DFT results

formula  space group  case  method  result  measured
TaO2I  Cm  -  HSE06  calculated bandgap energy 1.44 eV  -
Sr2LaNbO6  R3  -  r2SCAN  calculated bandgap energy 4.09 eV  -
beta-Tl  -  -  r²SCAN+rVV10  ρ_calc 11.69 g/cm³; atomisation energy per atom 2.35 eV atom⁻¹; electronic DOS g(EF) 0.438 per eV per atom  density = 11.75 g/cm³ (β, bcc, high-temperature phase, actual measurement temperature unclear); Tl (P63/mmc): cohesive energy = 182.2 kJ/mol (atomisation enthalpy at 298 K)
Cs2S2O8  C2/m  -  HSE06  calculated minimum direct energy gap 6.39 eV  -
Ni3Sn-type LaAl3  P63/mmc  -  r²SCAN+rVV10  calculated bandgap energy 0.00 eV  -
rutile-type MnF2  -  -  Boltzmann equation in r²SCAN+U  proportion of κ_lat due to intermode phonon tunnelling at 300 K (Boltzmann transport, r²SCAN+U) 5 %; κL,max/κL,min at 300 K from the r²SCAN+U phonon BTE 1.45; mean fractional linewidth ⟨Γ/ω⟩ at T = 300 K from the r2SCAN+U phonon Boltzmann equation 3.3 %  -
tetragonal BaNi2As2  -  double counting: fixed, kelvin: 600  PBEsol+DMFT at 600 K with a fixed double counting  magnetic-ion PDOS normalized to the total DOS at the poorer DMFT gap edge (0 when the gap is absent or determined by a wide band) 0.0 %  -
CsKCd3O4  Cm  -  r2SCAN  E_form -1.24 eV atom⁻¹  -